Simulation summary

Task: estimate the optB88-vdW//rev-vdW-DF2 result for the NH$_2$ overlayer on C54 TiSi$_2$(131) (mixed Si/Ti termination, a < b < c) (1.11 nm² cell) (remark: not checked against measurements; the surface itself rearranges).
Answer: mean formation energy per adsorbate (11.8 per nm², against NH3(g) and H2(g)) -0.54 eV

Q: What does rev-vdW-DF2 give for an adlayer of CHC on Al/Ru-terminated RuAl(110) (1.01 nm² cell) (remark: not checked against measurements)?
A: The mean formation energy per adsorbate (6.9 per nm², against CH4(g) and H2(g)) is 2.61 eV and the mean formation energy per adsorbate (7.9 per nm², against CH4(g) and H2(g)) is 2.76 eV.

Q: What does rev-vdW-DF2 give for OH(ads) on CoSi$_2$(110), mixed Co–Si termination (1.21 nm² cell) (remark: not checked against measurements)?
A: The mean formation energy per adsorbate (0.8 per nm², against H2O(g) and H2(g)) is -1.02 eV, the mean formation energy per adsorbate (3.3 per nm², against H2O(g) and H2(g)) is -0.96 eV, the mean formation energy per adsorbate (8.2 per nm², against H2O(g) and H2(g)) is -0.91 eV and the mean formation energy per adsorbate (13.2 per nm², against H2O(g) and H2(g)) is -0.84 eV.

Q: What does rev-vdW-DF2 give for the tungsten (110) surface with adsorbed CH (1.14 nm² cell)?
A: The mean formation energy per adsorbate (14.1 per nm², against CH4(g) and H2(g)) is 0.93 eV.